Calculated properties

Calculations on the In_Al defect (site 1 of 3) in Cu4ZnAl3 [No. 51] (1 in 12) with r2SCAN+SOC yield a DOS near EF (about ±0.4 eV) of 0.194 states/eV per atom.
Calculations on the H_i[0] defect in PtAgBi2O6 [No. 146] (30-atom cell) with OFR2 (remark: doubtful: the average over energy may be far from the value at the Fermi level itself, and can even change the other way) yield a DOS near EF (about ±0.4 eV) of 0.310 states/eV per atom.
With PBEsol, we obtain for Ag substituting for Zn (11-fold site) in LaPt4Zn6 [P-6m2] (1 in 18) a DOS near EF (about ±0.4 eV) of 0.370 states/eV per atom.
Calculations on MoVS3Te [No. 156] with TM yield a DOS near EF (about ±0.4 eV) of 0.311 states/eV per atom, an electron spin polarization in an energy window around EF of -34.33 % and a maximum atom-resolved spin moment of 0.891 Bohr magnetons.
Calculations on the V_Ta[0] defect in Ta4Nb [No. 87] (25-atom cell) with PBEsol yield a DOS near EF (about ±0.4 eV) of 1.304 states/eV per atom.
With PBEsol, we obtain for LaAg2Al2 [Cmme] a DOS near EF (about ±0.4 eV) of 0.607 states/eV per atom.
Calculations on Y2Pt4NiAl3 [No. 115] with r2SCAN+SOC yield a DOS near EF (about ±0.4 eV) of 0.543 states/eV per atom.
With HSEsol, we obtain for the Cd_In defect in Rh2PtIn [No. 123] (1 in 8) a DOS near EF (about ±0.4 eV) of 0.523 states/eV per atom.
With rev-vdW-DF2, we obtain for the Ta_W[0] defect (site 1 of 2) in Ta2W2S5Se3 [No. 156] (36-atom cell) a DOS near EF (about ±0.4 eV) of 0.453 states/eV per atom.
Calculations on the Pd_Cu defect in RbCuTe3 [No. 15] (1 in 6) with rev-vdW-DF2 yield a DOS near EF (about ±0.4 eV) of 0.403 states/eV per atom.
With r²SCAN, we obtain for P substituting for C (site 1 of 2) in TaNb2C3 [C2/m] (1 in 18) a DOS near EF (about ±0.4 eV) of 0.338 states/eV per atom.
Calculations on the Mo_Cr defect in C11b Cr2Al (5.56% Mo) with r²SCAN yield a DOS near EF (about ±0.4 eV) of 0.716 states/eV per atom.
Calculations on NbMoSi [No. 189] with r²SCAN yield a DOS near EF (about ±0.4 eV) of 0.395 states/eV per atom.
With HSE06, we obtain for V substituting for As in Cu3AsS4 [P-43m] (1 in 4) (remark: doubtful: the average over energy may be far from the value at the Fermi level itself, and can even change the other way) a DOS near EF (about ±0.4 eV) of 0.028 states/eV per atom.
With PBEsol, we obtain for the La_Au[0] defect in LaAuAl [No. 44] (24-atom cell) a DOS near EF (about ±0.4 eV) of 0.717 states/eV per atom.
Calculations on Pb substituting for Mo (6-fold site) in WMo9Ge6 [C2] (1 in 18) with PBEsol yield a DOS near EF (about ±0.4 eV) of 0.753 states/eV per atom.
With PBEsol, we obtain for As substituting for Ge in CaYPd5Ge2 [P4/mmm] (1 in 8) a DOS near EF (about ±0.4 eV) of 0.457 states/eV per atom.
With r2SCAN+SOC, we obtain for NbNi2Al [P4/mmm] a DOS near EF (about ±0.4 eV) of 0.658 states/eV per atom.
Calculations on Sc2ZnAl3 [No. 25] with r²SCAN (remark: doubtful) yield a DOS near EF (about ±0.4 eV) of 0.486 states/eV per atom.
Calculations on the H_i[0] defect in WTi2C2Si [No. 156] (48-atom cell) with N12 yield a DOS near EF (about ±0.4 eV) of 0.404 states/eV per atom.
Calculations on the Ti_Sn defect (site 2 of 2) in NbMoSn2S8 [No. 25] (1 in 4) with BEEF-vdW yield a DOS near EF (about ±0.4 eV) of 0.509 states/eV per atom.
With vdW-DF2, we obtain for La4NiGa3 [No. 25] a DOS near EF (about ±0.4 eV) of 1.047 states/eV per atom.
With r²SCAN, we obtain for LaScGa2 [P4/mmm] a DOS near EF (about ±0.4 eV) of 0.580 states/eV per atom.
Calculations on Bi substituting for Ge (5-fold site) in La3Pd4Ge4 [C2/m] (1 in 12) with r²SCAN yield a DOS near EF (about ±0.4 eV) of 0.604 states/eV per atom.
With PBEsol, we obtain for the Pb_Ga defect (site 1 of 3) in La2Pd3InGa4 [No. 21] (1 in 12) a DOS near EF (about ±0.4 eV) of 0.558 states/eV per atom.
Calculations on the La_Sr defect (14-fold site) in Sr5Al6 [No. 187] (1 in 20) with HSE06 yield a DOS near EF (about ±0.4 eV) of 0.478 states/eV per atom.
With vdW-DF2, we obtain for the V_W[0] defect in W2Mo5 [No. 139] (35-atom cell) a DOS near EF (about ±0.4 eV) of 0.618 states/eV per atom.
Calculations on La2Ag4ZnAl3 [No. 21] with PBEsol yield a DOS near EF (about ±0.4 eV) of 0.677 states/eV per atom.
Calculations on La7In [No. 225] with PBEsol yield a DOS near EF (about ±0.4 eV) of 1.371 states/eV per atom.
With PBEsol, we obtain for Cd3Sn2PbAs3Sb3 [Cm] a DOS near EF (about ±0.4 eV) of 0.154 states/eV per atom, a G_VRH of 15.62 GPa, a modulus of elasticity (Hill average) of 41.88 GPa, an ω_max(Γ) of the simulation cell of 216.2 cm⁻¹, a ΔE_mix vs. R3m CdSnAsSb and R3m CdPbAsSb of -0.653 meV per atom and a polycrystalline Poisson's ratio ν (Hill average) of 0.341.
With r²SCAN, we obtain for PdPtSi4 [No. 43] (remark: doubtful: the k-mesh, or the interpolation on it, may be too coarse) a DOS near EF (about ±0.4 eV) of 0.319 states/eV per atom.
With vdW-DF3-opt2, we obtain for a neutral Pt vacancy in PtAu [P63/mmc] (48-atom cell) a DOS near EF (about ±0.4 eV) of 0.729 states/eV per atom.